At the HSE06 on r2SCAN geometries level, a Zn atom (bonded to 4 O at 1.95 to 2.01 Å) in amorphous In-Zn mixed oxide with a molar In-to-Zn ratio of 1:2 (defect-free, quenched sample 3) (remark: such values missed their lab check; a learned potential made the glass) shows a QCC C_Q for Zn-67 of 18.1 MHz.

According to DFT-r2SCAN, a Zn atom (bonded to 4 O; 3.96 Å from the defect) at an O vacancy holding one H (charge +1; as H on metal; the missing O was bonded to 2 In and 2 Zn; nearest metals In at 1.8 Å, In at 2.1 Å, Zn at 2.4 Å, Zn at 2.7 Å and Zn at 2.9 Å) in amorphous indium gallium zinc oxide with an atomic ratio of In:Ga:Zn = 5:1:6 (remark: such values missed their lab check; a learned potential made the glass; includes a lasting rearrangement of the glass) has a QCC C_Q for Zn-67 of -8.9 MHz and an electric field gradient asymmetry parameter of 0.28.

At the HSE06 on r2SCAN geometries level, a Zn atom (bonded to 3 O; 3.12 Å from the defect) at interstitial H (charge +1; as a hydroxyl; nearest metals Ga at 2.5 Å, Zn at 2.6 Å, In at 3.0 Å, Zn at 3.0 Å and Zn at 3.1 Å) in amorphous In-Ga-Zn oxide (In:Ga:Zn = 1:3:6) (remark: such values missed their lab check; a learned potential made the glass) shows a QCC C_Q for Zn-67 of 60.9 MHz.

According to DFT-r2SCAN, a Zn atom (bonded to 4 O and 1 H; to 4 O without the defect; 1.79 Å from the defect) at an O vacancy with one H 2.3 Å away (charge -1; as H on metal; the missing O was bonded to 1 In and 4 Zn; the metals nearest to the vacant site are Zn at 1.5 Å, Zn at 1.7 Å, Zn at 2.0 Å, Zn at 2.4 Å and In at 2.4 Å) in amorphous In-Zn mixed oxide with a molar In-to-Zn ratio of 1:5 (remark: such values missed their lab check; a learned potential made the glass; it may ionize in a larger cell; metals trap two of the electrons, and in HSE06 such forms are almost never as stable as charge +1) has a QCC C_Q for Zn-67 of 16.5 MHz and an electric field gradient asymmetry parameter of 0.82.

According to LAK on r2SCAN geometries, a Zn atom (bonded to 4 O; 3.93 Å from the defect) at interstitial H (charge +1; as a hydroxyl; nearest metals In at 2.4 Å, Zn at 2.4 Å, In at 2.7 Å, Zn at 2.7 Å and In at 2.7 Å) in amorphous In-Zn oxide (In:Zn = 1:1) (remark: such values missed their lab check; a learned potential made the glass) has a QCC C_Q for Zn-67 of 28.2 MHz.

According to LAK on r2SCAN geometries, a Zn atom (bonded to 5 O; 3.41 Å from the defect) at an O vacancy with one H 3.9 Å away (charge -1; as H on metal; the missing O was bonded to 1 In and 3 Zn; the metals nearest to the vacant site are Zn at 1.5 Å, Zn at 1.7 Å, Zn at 1.8 Å, Zn at 2.6 Å and Zn at 2.9 Å) in amorphous In-Zn oxide (In:Zn = 1:3) (remark: such values missed their lab check; a learned potential made the glass; metals trap two of the electrons, and in HSE06 such forms are almost never as stable as charge +1) has a QCC C_Q for Zn-67 of 10.2 MHz.

At the DFT-r2SCAN level, a Zn atom (bonded to 4 O; 2.61 Å from the defect) at an O vacancy holding two H (charge +2; as one H on metal and a hydroxyl; the missing O was bonded to 2 Ga and 1 Zn; nearest metals Ga at 1.8 Å, Zn at 2.2 Å, Ga at 2.9 Å, Zn at 3.1 Å and Ga at 3.2 Å) in amorphous Ga-Zn mixed oxide with a molar Ga-to-Zn ratio of 1:1 (remark: such values missed their lab check; a learned potential made the glass) shows a QCC C_Q for Zn-67 of 27.9 MHz and an electric field gradient asymmetry parameter of 0.76.

At the DFT-r2SCAN level, a Zn atom (bonded to 4 O; 3.60 Å from the defect) at interstitial H (charge +1; as a hydroxyl; nearest metals Zn at 2.5 Å, Ga at 2.5 Å, Zn at 2.6 Å, Zn at 2.9 Å and Zn at 3.1 Å) in amorphous Ga-Zn mixed oxide with a molar Ga-to-Zn ratio of 1:2 (remark: such values missed their lab check; a learned potential made the glass) shows a QCC C_Q for Zn-67 of 17.5 MHz and an electric field gradient asymmetry parameter of 0.66.

At the DFT-r2SCAN level, a Zn atom (bonded to 4 O; 3.57 Å from the defect) at an O vacancy with one H 2.6 Å away (charge -1; as H on metal; the missing O was bonded to 1 In, 1 Ga and 1 Zn; the metals nearest to the vacant site are In at 1.5 Å, Ga at 1.6 Å, Ga at 2.6 Å, Ga at 3.5 Å and Ga at 3.6 Å) in amorphous InGaZnO4 (remark: such values missed their lab check; a learned potential made the glass; the structure isn't a minimum in HSE06; metals trap two of the electrons, and in HSE06 such forms are almost never as stable as charge +1) shows a QCC C_Q for Zn-67 of 22.1 MHz and an electric field gradient asymmetry parameter of 0.68.

At the LAK on r2SCAN geometries level, a Zn atom (bonded to 5 O; 3.50 Å from the defect) at an O vacancy with one H 2.8 Å away (charge -1; as H on metal; the missing O was bonded to 3 In; the metals nearest to the vacant site are In at 1.4 Å, Zn at 2.0 Å, Zn at 2.4 Å, In at 2.5 Å and Zn at 3.2 Å) in amorphous In-Zn oxide (In:Zn = 2:1) (remark: such values missed their lab check; a learned potential made the glass; the structure isn't a minimum in HSE06; it may ionize in a larger cell; metals trap two of the electrons, and in HSE06 such forms are almost never as stable as charge +1) shows a QCC C_Q for Zn-67 of -19.0 MHz.

According to DFT-r2SCAN, a Zn atom (bonded to 4 O; 3.47 Å from the defect) at an O vacancy with one H 4.2 Å away (charge -1; as H on metal; the missing O was bonded to 1 In and 3 Zn; the metals nearest to the vacant site are Ga at 1.5 Å, In at 1.8 Å, Zn at 2.5 Å, Zn at 2.6 Å and Zn at 3.3 Å) in amorphous In-Ga-Zn oxide (In:Ga:Zn = 1:1:4) (remark: such values missed their lab check; a learned potential made the glass; metals trap two of the electrons, and in HSE06 such forms are almost never as stable as charge +1; the sign means little, as η is near 1) has a QCC C_Q for Zn-67 of 17.1 MHz and an electric field gradient asymmetry parameter of 0.92.

According to DFT-r2SCAN, a Zn atom (bonded to 4 O at 1.90 to 2.07 Å) (the higher in coupling of 2 such) in amorphous Ga-Zn mixed oxide with a molar Ga-to-Zn ratio of 1:5 (defect-free, quenched sample 3) (remark: such values missed their lab check; a learned potential made the glass) has a QCC C_Q for Zn-67 of 27.1 MHz and an electric field gradient asymmetry parameter of 0.23.